DFT results

When MnGeO4 in Pmma is calculated with DFT-r2SCAN, the energy of formation is -1.9 eV per atom.

When TaCoZn3N4 in P2_1/c is calculated with DFT-r2SCAN, the energy of formation is -0.3 eV per atom.

When AuAgSe2 in P4_2/mmc is calculated with DFT-r2SCAN, the net moment is 0.0 μB per atom.

When Ca38Mn7Bi15N15 in P4/mmm is calculated with r²SCAN+rVV10, the volume is 22 Å³ per atom.

When MnZrGeN3 in Pm is calculated with DFT-r2SCAN, the volume is 12 Å³ per atom.

We ran diffusion Monte Carlo on cohesion (with LDA's fixed nodes, against r²SCAN) on LiI in Fm-3m and found that its correction by diffusion Monte Carlo to the cohesive energy is 0.14 eV per atom.

When Mn2Au2O5 in P2/m is calculated with r²SCAN+U, the largest atomic moment is 3.40 μB, the magnetisation is 0.76 T, the size of the spin polarisation at Fermi level is 69 % and the lead of parallel spins over the best other order is 12 meV per magnetic atom.

We ran DFT-r2SCAN on Cu3V5Nb2 in Pmm2 and found that its energy of formation is 0.0 eV per atom.

When the Sn2Hg3Cs2 (321) surface in I2_13 is calculated with DFT-r2SCAN (remark: perhaps lowered by a distortion), the surface energy is 0.3 J/m².

We ran r²SCAN+rVV10 on VBiBaO5 in Cm and found that its energy of formation is -2.5 eV per atom.

When MoTi3C4 in R-3m is calculated with r²SCAN+DMFT at 600 K with a fixed double counting, paramagnetic, the paramagnet's gap by DMFT is 0.0 eV, the mass enhancement by DMFT is 1.07, the electronic heat capacity coefficient γ by DMFT, per formula unit is 4.6 mJ/(mol K²), the largest instantaneous local moment along one axis by DMFT is 1.71 μB and the paramagnet's largest lasting local moment along one axis by DMFT is 0.07 μB.

We ran r²SCAN+rVV10 on Bi2SnBe in P3m1 and found that its density is 7.98 g/cm³, its energy above competing phases is 40 meV/atom, its cohesive energy is 3.07 eV/atom and its states at Fermi level is 0.09 per eV per atom.